Q: What does r2SCAN+rVV10 give for an S atom (bonded to 6 F) of gaseous sulfur hexafluoride (SF6) (isolated molecule)?
A: The d_S-F is 1.57 Å.

Task: estimate the r2SCAN+rVV10 result for an S atom (in F2S; bonded to 2 F, and to Ta of the surface) of reacted SF6 (split into F2S (on Ta) and 4 × F (on Ta)) on uncovered, distorted (100) face of TaN in its cubic phase (surface coverage 0.65 nm⁻²) (remark: the thin slab distorts; the surface is metastable, as it has a lower form; other products may be lower).
Answer: d_S-F 1.59 Å, adsorbate–substrate bond distance d(S–Ta) 2.57 Å and Δz above the uppermost heavy atom of the adsorbate-free surface 1.9 Å